Q: What does r2SCAN+rVV10 give for N1 S1 Ta1 (space group P2_13, cubic)?
A: The shear elastic modulus is 78 GPa and the Young's modulus of elasticity is 206 GPa.

Q: What does HSE06 give for Ba3 Hf2 Nb1 O12 Ta1 (space group Cmme, orthorhombic)?
A: The V/N is 14.4 Å^3/atom.

Q: What does r2SCAN give for a neutral cobalt vacancy in Co1 Ir2 Tc5 (space group Amm2, orthorhombic) (Co-rich regime)?
A: The defect formation energy is 2.43 eV.

Task: estimate the r2SCAN result for a neutral Mg vacancy in Mg5Tl2In12Si5As4P20 (space group I-42m) (Mg-rich).
Answer: defect formation energy 3.99 eV

Q: What does r2SCAN give for Cd1 Ge2 N4 Zn1 (space group I-4, tetragonal)?
A: The V/N is 12.2 Å^3/atom.

Task: estimate the r2SCAN result for ZrPtGe (space group Pnma).
Answer: bulk modulus 182 GPa

Task: estimate the HSE06 result for Ca2 Cl7 Cs3 (space group I4/mmm, tetragonal).
Answer: calculated minimum direct energy gap 6.77 eV

Task: estimate the HSE06 result for As2 Ca1 Mg2 (space group P-3m1, trigonal).
Answer: calculated bandgap 1.91 eV

Task: estimate the HSE06 result for Al5 Ba2 Li1 Mg2 N8 (space group P-1, triclinic).
Answer: calculated minimum direct energy gap 3.75 eV, calculated band-gap energy (incl. SOC) 3.60 eV and signed distance to the hull of all other phases (positive above) 12 meV/atom

Q: What does r2SCAN+rVV10 give for Al1 P1 S4 (space group P2_1/c, monoclinic)?
A: The calculated minimum direct energy gap is 2.92 eV.

Q: What does r2SCAN give for the (0 0 1) face of As2 Mo1 Se1 (space group P-1, triclinic)?
A: The surface energy per unit area is 0.48 J/m2.

Task: estimate the r2SCAN result for Ba2 Ge2 O7 Sr1 (space group I4/mmm, tetragonal).
Answer: V/N 13.2 Å^3/atom

Q: What does r2SCAN give for WMoGaB2 (space group Pmmn)?
A: The heat of formation is -0.34 eV/atom.

Task: estimate the r2SCAN result for the (10-11) surface of AgF (space group P63/mmc).
Answer: surface energy per unit area 0.46 J/m2

Q: What does r2SCAN give for Mn1 Sb3 Zr2 (space group P-4m2, tetragonal)?
A: The bulk modulus is 89 GPa.

Q: What does r2SCAN give for C5 Mo1 Ta4 (space group I4/m, tetragonal)?
A: The heat of formation is -0.53 eV/atom.

Task: estimate the HSE06 result for S1 Sn1 Sr3 (space group Pnma, orthorhombic).
Answer: calculated bandgap 1.18 eV

Q: What does r2SCAN give for the (0 1 0) face of B1 Ga7 N8 (space group Cm, monoclinic)?
A: The surface energy per unit area is 2.28 J/m2.

Task: estimate the r2SCAN result for Hf5Cd2B8 (space group P-3m1).
Answer: total magnetic moment per atom 0.00 Bohr magnetons per atom

Q: What does r2SCAN+rVV10 give for double perovskite Ba2MgMoO6?
A: The V/N is 13.1 Å^3/atom.

Q: What does r2SCAN+rVV10 give for the (110) surface of In3GaP4 (space group P-4m2)?
A: The surface energy per unit area is 1.03 J/m2.

Q: What does r2SCAN give for ZnHf4S8 (space group F-43m)?
A: The V/N is 21.4 Å^3/atom.

Task: estimate the r2SCAN result for YAgOTe (space group P4/nmm).
Answer: mass density 6.92 g/cm3, signed distance to the hull of all other phases (positive above) 36 meV/atom and cohesive energy (E_coh) 5.06 eV/atom

Q: What does r2SCAN give for BaSr2Fe2N4 (space group Immm)?
A: The heat of formation is -0.66 eV/atom.